Calculated properties

rhombohedral Bi2 Ca1 O6 Pd1 [R3] was studied in SevenNet-l3i5 (machine-learned potential), where its bulk modulus B$_0$ equals 94 GPa.
tetragonal Hf1 S8 Si2 Ti1 [I$\bar{4}$m2] was studied in PBEsol, where its bulk modulus B$_0$ equals 92 GPa.
Within LDA, tetragonal Al1 Mo2 W1 [P4/mmm] is found to have a bulk modulus B$_0$ of 241 GPa.
MgCuTe2 [Amm2] was studied in PBEsol, where its bulk modulus B$_0$ equals 40 GPa.
Within PET-OMAD-S (machine-learned potential), Ba6SrCa2Zn3 [Cmm2] is found to have a bulk modulus B$_0$ of 13 GPa.
Within PET-OMat-S (machine-learned potential), Sr2Mg2SeS3 [Pmm2] is found to have a bulk modulus B$_0$ of 50 GPa.
cubic O1 Sc1 Y3 [Pm$\bar{3}$m] was studied in HSE06, where its bulk modulus B$_0$ equals 66 GPa.
tetragonal Al2 Ni3 Si1 [P4/mmm] was studied in PBEsol, where its bulk modulus B$_0$ equals 184 GPa.
Within MACE-MPA-0 (machine-learned potential), monoclinic C1 Ge3 Si6 [Cm] is found to have a bulk modulus B$_0$ of 77 GPa.
cubic As1 Ba1 O6 Sc1 Sr1 [F$\bar{4}$3m] was studied in PBEsol, where its bulk modulus B$_0$ equals 163 GPa.
Within PBEsol, rhombohedral Ba4 S1 Se3 [R$\bar{3}$m] is found to have a bulk modulus B$_0$ of 42 GPa.
Within PBEsol, CuSbTe [Pmn21] is found to have a bulk modulus B$_0$ of 71 GPa.
AgLi4NBr2 [R-3m] was studied in MACE-MPA-0 (machine-learned potential), where its bulk modulus B$_0$ equals 35 GPa.
Within rVV10, monoclinic Al1 Si1 Te3 [C2/m] is found to have a bulk modulus B$_0$ of 29 GPa.
tetragonal As4 Be1 Cd1 Si2 [I$\bar{4}$] was studied in PBEsol, where its bulk modulus B$_0$ equals 74 GPa.
Within PBEsol, rhombohedral In1 La1 Pd1 Pt1 [R3m] is found to have a bulk modulus B$_0$ of 91 GPa.